Calculated properties

At the Boltzmann equation in r²SCAN level, MgPdF6 [R-3] shows a share of the lattice thermal conductivity that is tunnelling between modes at 300 K by the Boltzmann equation in r2SCAN of 3.05 %, a ratio of the best direction's lattice thermal conductivity to the worst's at 300 K by the Boltzmann equation in r2SCAN of 1.44, a lattice thermal conductivity in its worst direction at 300 K by the Boltzmann equation in r2SCAN of 9.02 W/(m K), a mean width of the phonons, as a share of their frequency, at 300 K by the Boltzmann equation in r2SCAN of 1.82 % and a mean lattice thermal conductivity in r2SCAN at 300 K of 10.33 W/(m K).
At the DFT-r2SCAN level, MgGa2GeN4 [I-42m] shows a lattice thermal conductivity in its best direction at 300 K by the Boltzmann equation in r2SCAN of 89.47 W/(m K).
At the Ziman's formula (on r²SCAN's electron-phonon coupling, with PBEsol's spin-orbit correction) level, platinum aluminum germanide (PtAlGe) [F4̄3m] shows a rise of the phonon-limited resistivity with temperature at 300 K in r2SCAN, with any correction for spin-orbit coupling of 0.363 % per K.
According to DFT-r2SCAN, the (3 3 1) face of Mg-Hf-Ir compound MgHfIr₂ [Fm3̄m] has a surface energy of 2.50 J/m2.
At the DFT-HSE06 level, Ca3Ga2N4 [C2/c] shows a volume of 13.7 Å³/atom.
According to DFT-r2SCAN, CaRuSi2 [P21/m] has a calculated band gap of 0.00 eV.
According to DFT-r2SCAN, the Mg-Al compound MgAl₂ [Fd3̄m] has a density of 2.36 g/cm³, an energy above competing phases of 1 meV/atom, a cohesive energy of 2.97 eV/atom and a states at Fermi level of 0.33 per eV per atom.
According to Boltzmann equation in r²SCAN, with Mg's mass set to 6, MgAl2O4 [P21/m] (temperature: 300, mass of: Mg, mass: 6.0) has a mean lattice thermal conductivity at 300 K by the Boltzmann equation in r2SCAN, with one element's mass changed of 10.23 W/(m K), a lattice thermal conductivity in its best direction at 300 K by the Boltzmann equation in r2SCAN, with one element's mass changed of 13.92 W/(m K), a lattice thermal conductivity in its worst direction at 300 K by the Boltzmann equation in r2SCAN, with one element's mass changed of 6.37 W/(m K), a ratio of the best direction's lattice thermal conductivity to the worst's at 300 K by the Boltzmann equation in r2SCAN, with one element's mass changed of 2.18, a mean lattice thermal conductivity with one isotope of each element at 300 K by the Boltzmann equation in r2SCAN, with one element's mass changed of 10.25 W/(m K) and a mean width of the phonons, as a share of their frequency, at 300 K by the Boltzmann equation in r2SCAN, with one element's mass changed of 3.49 %.
At the spin-polarised G0W0@r²SCAN level, perovskite ScVO₃ (start: r²SCAN) shows a margin from the conduction edge up to the lowest empty d level by G0W0 from r2SCAN of 0.00 eV.
At the r²SCAN+rVV10 level, the (1 0 0) face of La₄O₄S₃ [Amm2] shows a surface energy of 1.02 J/m2.
According to DFT-r2SCAN, the (001) surface of Ba3Mo2O7 [I4/mmm] has an ionization energy of 1.03 eV.
At the r²SCAN+rVV10 level, ScAlO₃ perovskite shows a density of 4.32 g/cm³, an energy above competing phases of 4 meV/atom and a cohesive energy of 6.94 eV/atom. As measured, it has a density of 4.28 g/cm³ (perovskite).
According to r²SCAN+rVV10, CdBeTe2 [Pna21] has a shear modulus of 24 GPa and a Young's modulus of 62 GPa.
According to r²SCAN, from the optical spectrum, cubic Laves phase CaNi₂ has a plasma energy of the free electrons of 3.30 eV.
According to DFT-PBEsol, the (0 2 1) face of ZrSi2-type HfSi₂ has a work function of 4.77 eV. As measured, HfSi2 (Cmcm) has a work function of 4.51 eV (298 K).
According to DFT-r2SCAN, lead magnesium oxide (Pb₂MgO₃) [Pnma] has a volume of 17.1 Å³/atom.